First-principles data

## monoclinic ZrO$_{2}$, Zr-site Pd, net spin 2 μB at charge +2 and 1 μB at charge +1, in a metastable form at charge +2
HISS results
remark: the same atoms are lower as another defect; the host also self-traps holes; from an extrapolated curve; such barriers missed their lab check, and real ones can be far lower
classical barrier to hole trapping by the defect in charge state +1, from configuration-coordinate curves: 0.07 eV
Marcus hole-capture barrier, q = +1: 0.07 eV

## monoclinic HfO2 [P21/c], W on Hf's site next to a vacancy of O, on the O site with 3 Hf neighbours at a mean 2.08 Å, net spin 2 μB at charge -2 and 1 μB at charge -3
DFT (r2SCAN) results
remark: the spin is unsure; such barriers missed their lab check, and real ones can be far lower
classical electron-capture energy barrier from the crossing of the configuration-coordinate curves, initial charge -2: 0.03 eV
Marcus barrier for electron capture in charge state -2: 0.03 eV

## wurtzite GaN [P6$_{3}$mc, #186], complex of a vacant Ga site and N-site O, net spin 2 μB at charge 0 and 1 μB at charge -1
DFT (r2SCAN) results
remark: the spin is unsure; from an extrapolated curve; such barriers missed their lab check, and real ones can be far lower
classical electron-capture energy barrier from the crossing of the configuration-coordinate curves, initial charge 0: 0.82 eV

## diamond cubic Si [Fd-3m], B on Si's site next to interstitial Fe, net spin 4 μB at charge +1 and 3 μB at charge 0
HISS results
remark: from an extrapolated curve; such barriers missed their lab check, and real ones can be far lower
classical barrier to hole trapping by the defect in charge state 0, from configuration-coordinate curves: 0.03 eV

## 4H-SiC [P63mc], Si on C's site next to interstitial F, on the quasi-cubic site of C, net spin 0 μB at charge +3 and 1 μB at charge +2
hybrid DFT (HSE06) results
remark: one charge is never the lowest (negative U); such barriers missed their lab check, and real ones can be far lower
classical barrier to hole trapping by the defect in charge state +2, from configuration-coordinate curves: 0.08 eV

## bixbyite In2O3 [Ia-3], Se on O's site, net spin 1 μB at charge +1 and 0 μB at charge 0
hybrid DFT (HSE06) results
remark: one charge is never the lowest (negative U); such barriers missed their lab check, and real ones can be far lower
classical electron-capture energy barrier from the crossing of the configuration-coordinate curves, initial charge +1: 0.00 eV
Marcus barrier for electron capture in charge state +1: 0.01 eV

## β-Ga$_{2}$O$_{3}$, Ga-site Bi, on the Ga site with 6 O neighbours at a mean 2.00 Å, net spin 1 μB at charge +1 and 0 μB at charge 0
hybrid DFT (HSE06) results
remark: from an extrapolated curve; such barriers missed their lab check, and real ones can be far lower
classical electron-capture energy barrier from the crossing of the configuration-coordinate curves, initial charge +1: 0.32 eV

## α-Al2O3 [R-3c], F on O's site next to a vacancy of O, net spin 1 μB at charge +2 and 0 μB at charge +1
hybrid DFT (HSE06) results
remark: the pair isn't bound at some charges; such barriers missed their lab check, and real ones can be far lower
classical electron-capture energy barrier from the crossing of the configuration-coordinate curves, initial charge +2: 1.66 eV
Marcus barrier for electron capture in charge state +2: 1.21 eV
classical barrier to hole trapping by the defect in charge state +1, from configuration-coordinate curves: 0.58 eV
Marcus hole-capture barrier, q = +1: 0.58 eV